At the PET-MAD-S 1.6 (machine-learned potential) level, SrSc2S4 (I422) (on the lattice of SrAl2S4) shows a C11 of 73.57 GPa, a C12 of 16.63 GPa, a C13 of 36.08 GPa, a C33 of 177.0 GPa and a C44 of -33.42 GPa.
According to MACE-MPA-0 (machine-learned potential), CaHfNb2O8 (I-4m2, no. 119) has a C11 of 216.9 GPa, a C12 of 72.88 GPa, a C13 of 87.18 GPa, a C33 of 273.6 GPa and a C44 of -78.75 GPa.
According to MACE-MPA-0 (machine-learned potential), Fe4Ir8In3Ga (Pm-3m) has a C11 of 207.8 GPa, a C12 of 216.1 GPa and a C44 of 113.5 GPa.
At the CHGNet 0.3.0 (machine-learned potential) level, full-Heusler LuNi2Sn (lattice parameters set to UNi2Sn values) shows a C11 of 124.2 GPa, a C12 of 105.3 GPa and a C44 of -230.1 GPa.
At the r²SCAN level, KBr3 (R-3m) shows a C11 of 8.26 GPa, a C12 of 7.30 GPa, a C13 of 9.18 GPa, a C33 of 23.90 GPa and a C44 of 0.02 GPa.
According to SevenNet-0 (machine-learned potential), Cs2IrF6 (Fm-3m) has a C11 of 10.38 GPa, a C12 of 15.01 GPa and a C44 of 5.83 GPa.
According to HSE06, Sc5Ag4Si (P4/mmm, no. 123) has a C11 of 91.33 GPa, a C12 of 97.50 GPa, a C13 of 71.44 GPa, a C33 of 114.9 GPa and a C44 of 37.62 GPa.
At the PET-OMAD-S+D3(BJ) (machine-learned potential) level, AgHf2N3 (P-3m1, no. 164) (lattice parameters set to NaHf2N3 values) shows a C11 of 374.3 GPa, a C12 of 161.8 GPa, a C13 of 110.1 GPa, a C33 of 237.3 GPa and a C44 of -68.66 GPa.
At the GFN1-xTB (tight binding) level, ZrSi4C5 (P3m1, no. 156) (remark: doubtful: the cell is unstable against strain in DFT) shows a C11 of 335.7 GPa, a C12 of 111.0 GPa, a C13 of 80.22 GPa, a C33 of 335.8 GPa and a C44 of -31.01 GPa.
At the LDA level, yttrium bismuthide (Pm-3m, no. 221) (remark: doubtful: the cell is unstable against strain in DFT) shows a C11 of 53.19 GPa, a C12 of 73.29 GPa and a C44 of -28.33 GPa.
At the MACE-MPA-0 (machine-learned potential) level, Ti6CoNi (P-6m2, no. 187) shows a C11 of 86.42 GPa, a C12 of 165.5 GPa, a C13 of 104.6 GPa, a C33 of 213.1 GPa and a C44 of 14.63 GPa.
According to PET-MAD-S 1.6 (machine-learned potential), In6IrTeSe (P-62c, no. 190) has a C11 of 40.72 GPa, a C12 of 92.03 GPa, a C13 of 38.84 GPa, a C33 of 77.53 GPa and a C44 of 13.38 GPa.
According to SevenNet-l3i5 (machine-learned potential), TaV5C4 (P4/m, no. 83) has a C11 of 292.6 GPa, a C12 of 219.0 GPa, a C13 of 129.7 GPa, a C33 of 354.6 GPa and a C44 of -62.10 GPa.
At the PBEsol level, Ba2UMnO6 (Fm-3m, no. 225) (remark: doubtful: the cell is unstable against strain in DFT) shows a C11 of -152.5 GPa, a C12 of 230.6 GPa and a C44 of 57.70 GPa.
At the PET-OMat-S (machine-learned potential) level, Co4AgRu5 (P4/mmm, no. 123) (lattice parameters set to Co4AgAl5 values) shows a C11 of 237.5 GPa, a C12 of 214.1 GPa, a C13 of 259.1 GPa, a C33 of 213.0 GPa and a C44 of 167.8 GPa.
At the SevenNet-l3i5 (machine-learned potential) level, Co4AuGa5 (P4/mmm, no. 123) shows a C11 of 190.5 GPa, a C12 of 129.8 GPa, a C13 of 134.6 GPa, a C33 of 183.7 GPa and a C44 of -124.6 GPa.
According to MACE-MPA-0 (machine-learned potential), rubidium azide (R-3m, no. 166) has a C11 of 23.20 GPa, a C12 of 17.91 GPa, a C13 of 20.19 GPa, a C33 of 40.88 GPa and a C44 of 0.81 GPa.
According to r²SCAN, Sr2LaTaO6 (R-3, no. 148) (lattice parameters set to Ca2LaTaO6 values) has a C11 of 253.9 GPa, a C12 of 189.6 GPa, a C13 of 111.6 GPa, a C33 of 206.1 GPa and a C44 of -49.92 GPa.
According to MACE-MPA-0 (machine-learned potential), RhCo3Ag3Au (P-4m2, no. 115) has a C11 of 137.7 GPa, a C12 of 162.2 GPa, a C13 of 128.3 GPa, a C33 of 186.9 GPa and a C44 of 62.12 GPa.
According to MACE-MPA-0 (machine-learned potential), TiIr2Al (Fm-3m, no. 225) (remark: doubtful: the cell is unstable against strain in DFT) has a C11 of 232.3 GPa, a C12 of 268.6 GPa and a C44 of 118.4 GPa.
At the PET-OMat-S+D3(BJ) (machine-learned potential) level, Na3VSSe3 (R3m, no. 160) shows a C11 of 9.96 GPa, a C12 of 5.45 GPa, a C13 of 9.55 GPa, a C33 of 14.73 GPa and a C44 of 6.27 GPa.
At the PET-OMat-S (machine-learned potential) level, ordered SnCd0.5Zn0.5Se2 (I-42m, no. 121) shows a C11 of 38.64 GPa, a C12 of 33.94 GPa, a C13 of 37.56 GPa, a C33 of 54.78 GPa and a C44 of -33.64 GPa.
At the MACE-MPA-0 (machine-learned potential) level, zirconium tritelluride (P4/nmm, no. 129) shows a C11 of 69.09 GPa, a C12 of 56.26 GPa, a C13 of 7.33 GPa, a C33 of 47.72 GPa and a C44 of 0.10 GPa.
According to PET-OMat-S (machine-learned potential), manganese distannide (I4/mmm, no. 139) (remark: not the ground state) has a C11 of 91.40 GPa, a C12 of 58.35 GPa, a C13 of 64.63 GPa, a C33 of 76.88 GPa and a C44 of -78.37 GPa.